Calculated properties

diamond cubic Si in Fd-3m, No. 227, defect pair of a substitutional selenium dopant and a substitutional gallium dopant, net spin 0 μB at charge +1 and 1 μB at charge 0
functional: r2SCAN + one-dimensional multiphonon theory with HSE06 coupling
remark: depends on the cell's size; from an extrapolated curve; other routes probably dominate; such values missed their lab check badly, and real capture can be far faster
electron capture cross section by direct multiphonon emission at 300 K for the defect in charge state +1: 4.7e-15 cm²

Os in P63/mmc, Hf on Os's site
functional: PBEsol on r2SCAN geometries
remark: not checked against measurements
Hf defect formation energy (reference: elemental bulk Hf): -0.28 eV

reaction IrCl(CO)3(g) + Zn(C2H5)2(g) → Ir(s) + Zn(C2H5)Cl(g) + 1/2 C2H4(g) + 1/2 C2H6(g) + 3 CO(g)
functional: ωB97M(2) with measured sublimation enthalpies
remark: the same calculation in ωB97M-V missed its lab check
enthalpy of reaction at 298 K: 0.83 eV

rutile GeO2 in P42/mnm, No. 136, substitutional chromium impurity at the germanium site, charge +1, spin 1/2, about D2h symmetry, nucleus: O with 1 Cr at 1.88 Å and 2 Ge at 1.91 Å, 1.88 Å from the atom with the most spin, mean of 2 alike
functional: DFT-HSE06
a_iso(¹⁷O): 3.03 MHz
¹⁷O dipolar hyperfine coupling T (A∥ = a_iso + 2T): -2.23 MHz
¹⁷O quadrupole coupling constant: 5.94 MHz
ηQ: 0.23
∫(ρ↑ − ρ↓) dV over the atom's Voronoi cell: -0.029 electrons
Ns↑ − Ns↓ in the atom's PAW sphere: -0.001 electrons

hydroxylated anatase TiO2(001) surface (4.7 terminal OH/nm²), Cl atom (bonded to Al; accepting an H bond from O; one of 3 alike) of intact adsorbed AlCl3, coverage 0.78 per nm²
functional: r2SCAN ΔSCF on r2SCAN+rVV10 geometries
remark: its lab check passed, but had no case like this; the real surface's full reconstruction is left out
Cl 2p3/2 binding energy (referenced to the vacuum level of the adsorbate-free surface, calibrated to one measured line): 204.37 eV

InP in F-43m, ordered alloy with Si on 1 of 8 In sites, neutral In7SiP8 cell of symmetry F-43m, in tension along [111], other stresses relaxed
functional: DFT-r2SCAN
length of the most stretched Si–P bond at 22.5% tensile strain: 3.513 angstrom

vacuum-separated ZrO2 (100) slab containing 6 cation planes and constructed from the non-centrosymmetric orthorhombic structure (space group Pca2_1), polar axis c, 1×2 cell, bare, doped with 1 Al for Zr and 1 F for O per 51 Å² cell, dopants in the second cation layer
functional: PBEsol on r2SCAN+rVV10 geometries
remark: the same calculation in r2SCAN+rVV10 missed its lab check; the doped film is only metastable with the dopants in the middle
solute segregation energy E_segr from the film's mid-thickness (negative for favourable segregation): -0.657 eV per Al

16-formula-unit anatase TiO2 supercell with 1 S substituted for O, stress-free, space group P1, the ideal anatase cell's axes a ≤ b
functional: r2SCAN+rVV10
remark: not checked against measurements; functionals give different space groups; the cell is polar, so this may be a frozen ferroelectric's response; includes local shifts around the defects
P_ionic from formal oxidation states: 7.8 μC/cm²

bare Cu(111), C atom (bonded to 2 H, C and Si) of intact adsorbed (3-aminopropyl)triethoxysilane, coverage 0.67 per nm²
functional: PBEsol ΔSCF on r2SCAN+rVV10 geometries
remark: not checked against measurements
core-level C 1s binding-energy shift (relative to C bonded to 2 H, C and Si in gaseous APTES, after adding the adsorbate-free surface's work function): -0.28 eV

thermal ALD of molybdenum films on Mo(110) from MoI4, with CH3CH2OH as the second reactant, doses: 10 Pa for 2 s then 100 Pa for 10 s, with 5 s purges
functional: a mean-field microkinetic model on optB88-vdW//rev-vdW-DF2 (worse than guessing on published processes)
remark: this model missed its lab check; no growth of Mo, with solid C favoured; that may be false, as this functional puts deposition too far uphill
net Mo gain per ALD cycle at a substrate temperature of 400 °C: 0.00 atoms/nm²

4H-SiC, defect pair of a substitutional phosphorus impurity at the carbon site and a substitutional nitrogen impurity at the carbon site, in its lowest form at each charge
functional: DFT-r2SCAN
remark: not checked against measurements
lowest principal elastic dipole moment at charge 0 (positive sign: defect expands the lattice): 12.0 eV
second-largest principal component of the elastic dipole tensor for charge state 0 (positive if the defect expands the lattice): 13.7 eV
largest principal value of the elastic dipole tensor in charge state 0 (positive for lattice expansion): 19.7 eV

cubic diamond (C), substitutional chlorine dopant, net spin 3 μB at charge 0 and 2 μB at charge -1
functional: DFT-HSE06
remark: the spin is unsure; such energies were too low in their lab check
Eem^vert (e⁻ capture, initial q = 0): 0.86 eV
vertical photoionisation energy for electron release from charge state -1: 1.77 eV
vertical PL energy, valence band hole captured by the defect at q = -1: 3.53 eV
vertical absorption energy for exciting a valence band electron to the defect at charge 0: 4.43 eV

Co in Fm-3m, No. 225, step running along the [010] direction on the (100) facet, unreconstructed, one layer high, from the vicinal (301) surface with terraces 5.2 Å wide, for the Co atom with 6 neighbours within 2.94 Å
functional: DFT-PBEsol
outward displacement from the bulk position normal to the vicinal surface: -0.13 angstrom
average bond length change relative to bulk: -3.0 %
occupied d-band center relative to the Fermi level: -2.05 eV
local magnetic moment: 1.89 Bohr magnetons

the aqueous cleavage of the Al-N bond of Al(OH)2(H2O)-NH2 (a cluster model of AlN) by OH⁻, 3 further explicit waters, etchant at 1 mol/L, hydrolysis
functional: LC-ωPBE-D3(BJ)/SMD//B3LYP-D4
remark: this method missed its lab check; the metal has fewer neighbors than in many solids, so may react far more easily than its film; the metal may hold too few waters; ωB97M-V's barriers on metals are below measured ones
ΔG‡ at 25 °C (maximum rise in G from the reactants or any prior minimum): 6.1 kJ/mol
log₁₀(k_TST/s⁻¹) per bond (25 °C, [etchant] = 1 M): 11.7

the gas-phase protolysis Sn(NH2)Cl + NH3 → Sn(NH2)2 + HCl
functional: collision-limit rate theory on CCSD(T)//ωB97X-D3(BJ)
remark: the same calculation in ωB97M-V missed its lab check on rates; no saddle was found, and the real rate may be far lower
log10 rate constant (upper bound, cm3 molecule-1 s-1, 100 °C, high-P limit): -23.3
log10 rate constant (upper bound, cm3 molecule-1 s-1, 200 °C, high-P limit): -20.4
log10 rate constant (upper bound, cm3 molecule-1 s-1, 300 °C, high-P limit): -18.4
log10 rate constant (upper bound, cm3 molecule-1 s-1, 400 °C, high-P limit): -17.0

Gd-doped m-ZrO2 (P21/c), 12.5 cat% Gd, with 3.12% compensating O vacancies, clamped to the polar phase's (001) plane at 0% biaxial strain, in its own lowest orientation, one quasi-random Zr28Gd4O62 cell
functional: r2SCAN+rVV10
remark: not checked against measurements; a more distorted form of the stress-free polar phase is lower
relative energy (polar Pca2_1 film = 0): -19.7 meV per formula unit

reaction Al(iPr-amd)I* → AlI* + iPr-amd* on Al/Cu-terminated θ-CuAl2(101), iPr-amd: N,N'-diisopropylacetamidinate
functional: rev-vdW-DF2
remark: this method puts whole depositions too far uphill
reaction energy for separately adsorbed reactants and products: 0.39 eV

amorphous In-Ga-Zn-O (In:Ga:Zn = 1:1:4), In atom (bonded to 6 O; 2.70 Å from the defect) at interstitial H (charge +1; as a hydroxyl; nearest metals Zn at 2.4 Å, Ga at 2.4 Å, Zn at 2.6 Å, In at 2.7 Å and Ga at 2.8 Å)
functional: HSE06 on r2SCAN geometries
remark: such values missed their lab check, which had only other elements; a learned potential made the glass; includes a lasting rearrangement of the glass
¹¹⁵In quadrupolar coupling constant C_Q: -231 MHz

Ru(0001)/double-layer graphene coincidence interface containing Al, one solute atom per 0.82 nm², matched at 13:16 surface cells, rotated by 13.9°, graphene strained by -1% and -1%
functional: RPBE+D4
remark: the same calculation in r2SCAN missed its lab check; an idealized interface, with no sites tried inside the graphene; its dispersion energy is unsure; its electronic state is unsure
change in Griffith work of interfacial separation per solute atom (Rice-Wang, negative if embrittling), solute on the ruthenium fracture surface: -0.08 eV

fluorinated ZnO(10-10) (wurtzite, rearranged, with F) + 1.5 adsorbed HF per nm², 1.34 nm² cell
functional: r2SCAN+rVV10
remark: a rebuilt layer, which a real surface needn't reach
mean q_Bader of added F (bound to 3 Zn, at least one of them > 0.6 Å above the F): -0.76 e
average d(F–Zn) (added F bound to 3 Zn, one or more of which sit over 0.6 Å above it): 2.059 angstrom

amorphous Ga-Zn-O with Ga:Zn = 5:1, Ga atom (bonded to 5 O at 1.88 to 1.98 Å), defect-free, quenched sample 3
functional: r2SCAN with semicore states
remark: such values missed their lab check; a learned potential made the glass
⁷¹Ga quadrupole coupling constant (C_Q): 27.1 MHz

Al(111)-supported Re3 cluster, lowest form found, unreacted with the surface
functional: RPBE
remark: the same calculation in r2SCAN+rVV10 missed its lab check; rests on an intact structure that is metastable against reacting with the surface
Eb/n relative to isolated adatoms (positive = attractive): 1.02 eV
detachment energy of one atom to an isolated adatom: 1.53 eV
formation energy per atom relative to the bulk metal: 2.17 eV
cluster binding energy per atom with respect to atoms in vacuum (> 0 if bound): 4.87 eV

gas-phase ion-pair formation e⁻ + CrO2(OEt)2 → CrO2(OEt)⁻ + OEt⁺ (rearranged) + e⁻
functional: ωB97M-V//ωB97X-D3(BJ)
remark: not checked against measurements; far from the other functionals; the double hybrid and the other functionals disagree
0 K thermochemical threshold energy: 6.35 eV

ferroelectric Pca2_1 ZrO2(001) film sandwiched between Mo(110) electrodes under short-circuit conditions, 8 cation planes thick, bcc Mo strained to fit the film, abrupt single-domain model, polarization counted from cubic fluorite, with 1/2 O removed and 1/2 F added for each outermost cation at its top interface, polarized away from the top interface, at the interface that the polarization points away from
functional: r2SCAN+rVV10
remark: not checked against measurements
areal number density of film Zr to electrode Mo contacts: 25.0 per nm²
smallest interatomic separation between film-side Zr and electrode-side Mo: 2.92 angstrom
average contact length d_avg from zirconium in the film to molybdenum in the electrode: 3.44 angstrom

one Hf atom on free-standing monolayer 1H-MoTe2 with O in place of one Te of the upper face, where it lands from above, in a periodic sheet of 63 atoms
functional: r2SCAN+rVV10
top filled electronic level, measured from the vacuum level on the side where the atom sits: -4.92 eV
LUMO energy referenced to vacuum at the atom-bearing face: -4.01 eV

amorphous SiO2 with 4.1 Si-CH3 per nm², band of the symmetric Si-C stretch of CH3 bonded to Si (one mode per cell), 1.5 nm² cell
functional: rev-vdW-DF2
remark: one small patch, and a learned potential made the glass
average length of the bonds undergoing the stretching vibration: 1.855 angstrom

monoclinic HfO2 in P21/c, No. 14, defect pair of a substitutional tin impurity at the hafnium site and a substitutional carbon impurity at the oxygen site, charge +1, spin 1/2, on the O site with 3 Hf at a mean 2.08 Å, about C1 symmetry, nucleus: O with 3 Hf at 2.10 to 2.16 Å, 2.72 Å from the atom with the most spin
functional: DD-PBE0 on HSE06 geometries
remark: this charge is never the stable one
a_iso(¹⁷O): -12.1 MHz
¹⁷O dipolar hyperfine coupling T (A∥ = a_iso + 2T): -5.45 MHz
¹⁷O quadrupole coupling constant: 1.22 MHz
∫(ρ↑ − ρ↓) dV over the atom's Voronoi cell: 0.036 electrons

amorphous In-Ga-Zn-O (In:Ga:Zn = 3:1:1), O atom (bonded to 2 In and 1 Ga; 3.82 Å from the defect) at interstitial H (charge -1; as a hydroxyl; nearest metals Zn at 2.3 Å, In at 2.5 Å, Zn at 2.5 Å, In at 2.7 Å and In at 3.0 Å)
functional: LAK on r2SCAN geometries
remark: such values missed their lab check; a learned potential made the glass; metals trap two of the electrons, and in HSE06 such forms are almost never as stable as charge +1
¹⁷O quadrupolar coupling constant C_Q: 5.13 MHz

rock-salt MgO, substitutional lithium impurity at the magnesium site, charge +1, spin 1, about Cs symmetry, nucleus: O with 5 Mg at 2.12 to 2.23 Å and 1 Li at 2.31 Å, with the most spin, mean of 2 alike
functional: DFT-HSE06
remark: HSE06, which gave the structure, may spread the hole too far
¹⁷O A-tensor eigenvalue of smallest magnitude: 28.4 MHz
principal component of A(¹⁷O) with the second-largest magnitude: 30.5 MHz
largest-magnitude principal value of the ¹⁷O hyperfine tensor: -114 MHz
core spin-polarisation contribution to A_iso(¹⁷O): 41.0 MHz

H_i defect in amorphous In-Hf oxide, cation ratio In:Hf = 5:1, charge -1, with H bonded to In at 1.83 Å, In at 1.86 Å, Hf at 2.28 Å, and 2.39 Å from the nearest O
functional: DFT-r2SCAN
remark: a learned potential made the glass; this method's wavenumbers just missed their lab check
highest harmonic wavenumber of H: 1772 1/cm
Bader charge of H: -0.49 e

single Pb impurity in carbon-doped silicon oxide (SiCOH) with 25% CH2 bridging, mean over cells' lowest sites
functional: r2SCAN+rVV10 on r2SCAN geometries
remark: not checked against measurements; the glass is a bond-switching model
(+2/+1) thermodynamic transition level above the valence band edge: 1.55 eV
(+1/0) thermodynamic transition level above the valence band edge: 2.51 eV

In1 N1 in P63mc, No. 186, wurtzite structure, in shear on (0001) along [1-100], other stresses relaxed
functional: DFT-r2SCAN
relative change in shear-plane spacing at 36.8% shear strain: 1.0 %
relative change in shear-plane spacing at 38.5% shear strain: 1.0 %